DFT results

- CdTe<sub>4</sub>Zn<sub>3</sub> (P-4m2), (001) in-plane biaxial strain of -0.8%: PBEsol+U elastic strain energy 0.737 meV per atom, average in-plane stress (tensile positive) -0.475 GPa
- InAl3N4 (Amm2), +3% biaxial strain in the (001) plane: r²SCAN elastic strain energy 14.76 meV per atom, average in-plane stress (tensile positive) 6.639 GPa
- Ca6S5Se (C2/m), -3% uniaxial strain along [100], other dimensions held: LDA elastic strain energy 7.928 meV per atom, uniaxial stress (+ tensile, − compressive) -3.909 GPa
- Co<sub>2</sub>MnSn (Fm-3m), ε = +3% along [110], all other strain components zero: SevenNet-l3i5 (machine-learned potential) elastic strain energy 9.071 meV per atom, uniaxial stress (+ tensile, − compressive) 6.973 GPa
- AlGa<sub>2</sub>Te<sub>3</sub> (C2/m), +1.2% [010] uniaxial strain: r2SCAN+D3(BJ) elastic strain energy 0.895 meV per atom, uniaxial stress (+ tensile, − compressive) 0.761 GPa
- AlInO<sub>3</sub> (R3m), -3.6% biaxial strain parallel to (11-20), zero out-of-plane strain: r²SCAN elastic strain energy 46.31 meV per atom, average in-plane stress (tensile positive) -19.82 GPa
- Sr2Sb2O2S3 (C2/m), -1.2% biaxial strain in the (001) plane: PBEsol elastic strain energy 2.219 meV per atom, average in-plane stress (tensile positive) -1.420 GPa
- AlGaN<sub>4</sub>Sc<sub>2</sub> (P4/mmm), (001) in-plane biaxial strain of +2.4%: PBEsol elastic strain energy 13.98 meV per atom, average in-plane stress (tensile positive) 8.928 GPa